Computed values

| formula | method | interfacial work of separation [J/m²] | shortest distance across the interface [Å] | interface dipole [eV] |
|---|---|---|---|---|
| ZrS2(0001) [P-3m1]/Rb2S(110) [Fm-3m] stack, fit 3 | r²SCAN+rVV10 | 0.409 | 3.31 | 1.98 |